[revPBE0] orthorhombic Cs2MgBrCl3 (Immm, #71): Hill-averaged shear modulus GH = 7.34 GPa, VRH-averaged elastic modulus E = 18.73 GPa, max. Γ phonon freq. (computed cell) = 264.9 cm-1, mixing enthalpy with respect to I4/mmm Cs2MgCl4 and I4/mmm Cs2MgBr4 = 13.99 meV/atom, polycrystalline Poisson's ratio ν (Hill average) = 0.277, polycrystalline longitudinal elastic wave velocity vl = 2.728 km/s
[r²SCAN+rVV10] orthorhombic InGaSe3 (Cmc21, #36), two-dimensional structure, 2 layers (remark: doubtful): mh* (harmonic average over directions) = 0.604 m_0
[r2SCAN] Hf6CoPt (Pm-3): calculated density = 14.54 g/cm3, nearest-neighbor distance averaged over all atoms = 2.731 Å, average distance from Pt to its 12 nearest neighbors = 2.983 Å, average distance from Co to its 12 nearest neighbors = 2.976 Å
[HSE06] tetragonal Cs2TeI4 (I4/mmm, #139), (101) surface plane, 19.3 Å film: ionisation energy = 5.50 eV